[HSE06-D3(BJ)//r2SCAN+rVV10] fluorinated (110) face of rutile-phase SnO2 carrying 9.3 fluorine atoms per square nanometer, reaction SnCl2* + F* + SiCl4(g) → SnCl3* + SiFCl3(g) at a top Sn atom (originally bonded to 5 O and 1 F), 1.29 nm² supercell (remark: not checked against measurements; a state may be metastable; sensitive to the slab's thickness): energy change on ligand uptake = -0.69 eV
[RPBE//r2SCAN+rVV10] fluorinated β-Ga2O3(010) with 11.6 F/nm², reaction Ga(C2H5)* + F* + C2H6(g) → Ga(C2H5)2* + HF(g) at a top Ga atom (originally bonded to 3 F and 2 O), 1.37 nm² supercell (remark: not checked against measurements; a state may be metastable; the surface is metastable, as it has a lower form): energy change on ligand uptake = 1.64 eV
[r2SCAN+rVV10] (0001) surface of LaF3, reaction La(CH3)2* + F* + CH4(g) → La(CH3)3* + HF(g) at a top La atom (originally bonded to 9 F), 1.33 nm² supercell (remark: not checked against measurements): energy change on ligand uptake = 3.51 eV
[RPBE//r2SCAN+rVV10] (11-20) face of alpha-AlF3, reaction Al* + pyridine(g) → Al(py)* (py = pyridine) at a top Al atom (originally bonded to 5 F), 1.39 nm² supercell (remark: not checked against measurements): energy change on ligand uptake = -1.02 eV
[r2SCAN+rVV10] GaF3(01-12) at its fivefold site, reaction Ga(HCOO)2* + F* + HCOOH(g) → Ga(HCOO)3* + HF(g) at a top Ga atom (originally bonded to 5 F), 2.01 nm² cell (remark: not checked against measurements; a state may be metastable): energy change on ligand uptake = 0.29 eV
[r2SCAN+rVV10] bare bixbyite In2O3(111) surface, reaction In(Me2amd)* + H(Me2amd)(g) → In(Me2amd)2* + H* (on O) (Me2amd = N,N'-dimethylacetamidinate) at a top In atom (originally bonded to 5 O), 1.78 nm² supercell (remark: not checked against measurements; a state may be metastable): energy change on ligand uptake = -0.30 eV
[HSE06-D3(BJ)//r2SCAN+rVV10] β-ZrF4 (100) facet, reaction Zr* + F* + HCl(g) → ZrCl* + HF(g) at a top Zr atom (originally bonded to 6 F), 1.54 nm² supercell (remark: not checked against measurements): energy change on ligand uptake = 0.18 eV
[HSE06-D3(BJ)//r2SCAN+rVV10] α-cristobalite SiO2(101) with 4.9 F per nm², reaction Si* + F* + SiI4(g) → SiI* + SiFI3(g) at a top Si atom (originally bonded to 3 O and 1 F), 1.63 nm² cell (remark: not checked against measurements): energy change on ligand uptake = 0.16 eV
[HSE06-D3(BJ)//r2SCAN+rVV10] fluorinated (0001)-oriented alpha-phase Al2O3, fluorine areal density 15.3×10¹⁴ cm⁻², reaction Al* + F* + Hdmae(g) → Al(dmae)* + HF(g) (dmae = 2-dimethylaminoethoxide) at a top Al atom (originally bonded to 3 O and 3 F), 1.37 nm² supercell (remark: not checked against measurements): energy change on ligand uptake = -0.03 eV
[RPBE//r2SCAN+rVV10] HfF4 (amorphous), reaction Hf(NMe2)* + F* + Ga(NMe2)3(g) → Hf(NMe2)2* + GaF(NMe2)2(g) at a top Hf atom (originally bonded to 6 F), 1.39 nm² supercell (remark: not checked against measurements; one site of one small amorphous model): energy change on ligand uptake = 0.83 eV
[r2SCAN+rVV10] amorphous HfO2 with 6.7 F/nm², reaction Hf* + F* + Sn(acac)2(g) → Hf(acac)* + SnF(acac)(g) at a top Hf atom (originally bonded to 5 F and 1 O), 1.19 nm² supercell (remark: not checked against measurements; a state may be metastable; one patch of a glass that a learned potential made; the surface is metastable, as it has a lower form): energy change on ligand uptake = -0.67 eV
[rev-vdW-DF2//r2SCAN+rVV10] AlOF (amorphous), reaction Al* + F* + SiH4(g) → AlH* + SiH3F(g) at a top Al atom (originally bonded to 4 F and 2 O), 1.39 nm² supercell with the surface rebuilt (remark: not checked against measurements; one site of one small amorphous model): energy change on ligand uptake = 0.76 eV
[RPBE//r2SCAN+rVV10] β-ZrF4 (100) facet, reaction Zr(NMe2)* + F* + HNMe2(g) → Zr(NMe2)2* + HF(g) at a top Zr atom (originally bonded to 6 F), 1.54 nm² supercell (remark: not checked against measurements; a state may be metastable): energy change on ligand uptake = 1.87 eV
[RPBE//r2SCAN+rVV10] fluorinated monoclinic ZrO2(-111) surface at a F coverage of 18.0 nm⁻², reaction Zr* + F* + HCl(g) → ZrCl* + HF(g) at a top Zr atom (originally bonded to already come out onto the surface, 6.4 Å from its site, and has 6 F), 1.33 nm² supercell with the surface rebuilt (remark: not checked against measurements; the surface has many rebuilt forms, and lower ones may exist; the surface is metastable, as it has a lower form): energy change on ligand uptake = 0.33 eV
[rev-vdW-DF2//r2SCAN+rVV10] Cu(111) with an adatom, reaction CuCl* + PMe3(g) → CuCl(PMe3)* at the added Cu atom (originally bonded to 3 Cu), 1.37 nm² supercell (remark: not checked against measurements): energy change on ligand uptake = -1.69 eV
[r2SCAN+rVV10] fluorinated monoclinic HfO2(-111), with 18.3 F per nm², reaction Hf(hfac)* + F* + Hhfac(g) → Hf(hfac)2* + HF(g) at a top Hf atom (originally bonded to already come out onto the surface, 6.3 Å from its site, and has 6 F), in a rebuilt form of the surface, 1.31 nm² cell (remark: not checked against measurements; crowded by its periodic images; the surface has many rebuilt forms, and lower ones may exist; the surface is metastable, as it has a lower form): energy change on ligand uptake = -0.98 eV
[rev-vdW-DF2//r2SCAN+rVV10] Ir(111) with an adatom, reaction Ir* + Hacac(g) → Ir(acac)* + 0.5 H2(g) at the added Ir atom (originally bonded to 3 Ir), 1.59 nm² supercell (remark: not checked against measurements; its electronic state is in doubt): energy change on ligand uptake = -1.73 eV
[rev-vdW-DF2//r2SCAN+rVV10] (10-14) surface of MgCl2, reaction Mg(CO)* + CO(g) → Mg(CO)2* at a top Mg atom (originally bonded to 5 Cl), 1.56 nm² supercell (remark: not checked against measurements; a state may be metastable): energy change on ligand uptake = 0.36 eV
[ωB97M-V//r2SCAN+rVV10] pristine Cr2O3(01-12) surface, reaction Cr* + Hhfac(g) → Cr(hfac)* + H* (on O) at a top Cr atom (originally bonded to 5 O), 1.32 nm² supercell (remark: not checked against measurements): energy change on ligand uptake = -3.32 eV
[rev-vdW-DF2//r2SCAN+rVV10] fluorinated w-ZnO(10-10) (11.9 F/nm²), reaction Zn* + NH3(g) → Zn(NH3)* at a top Zn atom (originally bonded to 4 F and 1 O), 1.34 nm² supercell (remark: not checked against measurements; the surface is metastable, as it has a lower form): energy change on ligand uptake = -0.97 eV
[HSE06-D3(BJ)//r2SCAN+rVV10] pristine MgO(100) surface, reaction Mg* + H(Me2amd)(g) → Mg(Me2amd)* + H* (on O) (Me2amd = N,N'-dimethylacetamidinate) at a top Mg atom (originally bonded to 5 O), 1.41 nm² supercell (remark: not checked against measurements; a state may be metastable): energy change on ligand uptake = -1.10 eV
[ωB97M-V//r2SCAN+rVV10] bare bixbyite Sc2O3(111) surface, reaction Sc(acac)* + Hacac(g) → Sc(acac)2* + H* (on O) at a top Sc atom (originally bonded to 5 O), 1.67 nm² supercell (remark: not checked against measurements; a state may be metastable): energy change on ligand uptake = -1.89 eV
[RPBE//r2SCAN+rVV10] (01-12) surface of InF3, reaction In(Me2amd)2* + F* + H(Me2amd)(g) → In(Me2amd)3* + HF(g) (Me2amd = N,N'-dimethylacetamidinate) at a top In atom (originally bonded to 6 F), 1.17 nm² supercell (remark: not checked against measurements; a state may be metastable; crowded by its periodic images): energy change on ligand uptake = 0.95 eV
[r2SCAN+rVV10] AlN(0001), with three F for every four top Al atoms, reaction Al* + F* + SiCl4(g) → AlCl* + SiFCl3(g) at a top Al atom (originally bonded to 3 N and 3 F), 1.33 nm² supercell (remark: not checked against measurements; the polar slab has an unscreened field): energy change on ligand uptake = -0.57 eV